Calculated properties

m-hafnium(IV) oxide, Zr_Hf-In_Hf associate, charge +1, spin 1, about C1 symmetry, nucleus: Hf with 7 O at 2.07 to 2.19 Å, 3.71 Å from the atom with the most spin; DD-PBE0 on HSE06 geometries (remark: the isotropic part lacks core polarization); isotropic hyperfine coupling constant of ¹⁷⁷Hf: -10.9 MHz; ¹⁷⁷Hf anisotropic hyperfine parameter b (A∥ = a + 2b): 0.36 MHz
the reaction (CH3)3CNH2* → CH3C(CH2)(CH3)NH2* + H* on Rh(111) precovered with 1.3 hfac per nm², 1.57 nm² cell, hfac: hexafluoroacetylacetonate; r2SCAN+rVV10//rev-vdW-DF2 (remark: the same calculation in rev-vdW-DF2 missed its lab check on clean surfaces' barriers; any barrier to entering the layer is left out; the slab's lower magnetic state isn't used); transition-state energy referenced to the vapor-phase reactant: -1.48 eV